Calculated properties

Within DFT (PBEsol), defect-pyrochlore CaSnO3 (stress-free) (remark: not checked against measurements; the defect-pyrochlore cell's phonons weren't tested) is found to have a relative energy (perovskite = 0) of 1341.6 meV per formula unit.